{"compound": "a-InGaZnO (In:Ga:Zn = 2:3:1)", "system": "In atom (neighbours O at 2.05, 2.10, 2.12, 2.13 and 2.21 Å; nearest metal Ga at 3.04 Å; 4.11 Å from the defect) at an O vacancy (charge +1; the missing O was bonded to 1 In and 2 Ga; nearest metals Ga at 1.8 Å, In at 2.0 Å, Ga at 2.2 Å, Zn at 3.0 Å and In at 3.2 Å)", "method": "HSE06 on r2SCAN geometries", "remark": "a learned potential made the glass; this form is never the stable one in HSE06", "N_s↑ − N_s↓ in the atom's PAW sphere [electrons]": 0.002, "p-electron spin moment of the atom within its PAW sphere [electrons]": 0.002, "d component of the site-projected spin magnetisation (PAW sphere) [electrons]": 0.001}